Simulation summary

1. trigonal Ge2Y2Te5 [P-3m1], point defect Vac_Te (q = 0) (next to 3 Y), 36-atom simulation cell, with respect to the elemental phases: DFT-LDA (remark: doubtful: it includes the strain energy of another functional's geometry) formation energy E_f 3.58 eV
2. TaS2, point defect Vac_Ta (q = 0) in a sheet, supercell size: 36 atoms: DFT (PBEsol) work function 5.30 eV
3. trigonal Sn2SeS3 [P-3m1], 2D sheet, 1L: PBE+D3(BJ) E_vac − E_VBM 6.46 eV
4. orthorhombic TiO2 [Pnma], (010) slab, film thickness 9.4 Å: DFT (PBE) mean nearest-neighbour distance 1.831 Å, distance between the top and bottom atomic planes of the slab 8.136 Å, shortest interatomic contact 1.789 Å
5. tetragonal Al2BP3 [I-4m2], (100) slab, film thickness 3.6 Å: DFT (PBEsol) theoretical direct band gap 1.599 eV
6. trigonal ZrCaO3 [P3m1], point defect O_i (q = 0), +2% biaxial strain in the (0001) plane of the ordered structure, 30-atom supercell, referenced to the pure elements: r2SCAN meta-GGA (remark: doubtful: it includes the strain energy of another functional's geometry) formation energy E_f 0.71 eV
7. tetragonal Y3LaP4 [I4/mmm], point defect Vac_Y (q = 0) (site 2 of 2), supercell size: 32 atoms: vdW-DF-C09 N(E) within ~0.4 eV of EF 0.337 states/eV per atom
8. hexagonal Ni3Hf [P63/mmc], (0001) slab, film thickness 6.4 Å: r2SCAN meta-GGA work function 4.82 eV
9. Mg7Zn [P-6m2]: PET-OMAD-S (machine-learned potential) modulus of rigidity (Hill average) 19.81 GPa, polycrystalline Young's modulus (Hill) 50.77 GPa, enthalpy of mixing ΔH_mix with respect to pure P63/mmc magnesium and P63/mmc zinc 2.542 meV per atom, polycrystalline Poisson's ratio ν (Hill average) 0.281, vL (polycrystal) 5.295 km s⁻¹, aggregate shear-wave velocity VS 2.921 km s⁻¹
10. trigonal CdMgAsCl [P3m1], (11-20) slab, film thickness 6.6 Å: HSE06 hybrid DFT theoretical direct band gap 1.471 eV
11. Cs2NaAgF6 [I4/mmm]: DFT (PBE) (remark: doubtful: the cell and its end members may not have kept one structure) energy relative to the composition-weighted average of CsAgF3 and CsNaF3 in their I4/mcm forms -137.5 meV per atom
12. trigonal GeSiCSn [P3m1], (11-20) slab, film thickness 7.4 Å: DFT (PBEsol) E_vac − E_CBM 4.34 eV